First-principles data

O vacancy with Mg in place of Hf beside it near the interface of monoclinic HfO2(001) on amorphous SiO2, at a depth of 0.2 Å in monoclinic HfO$_{2}$ from interface 1 / TASK (remark: one site in one model; a nearby site is lower; a lower state of another sort isn't counted; the same calculation in HSE06 missed its lab check) / 0/-2 transition energy with respect to the valence-band top of monoclinic HfO$_{2}$ 3.65 eV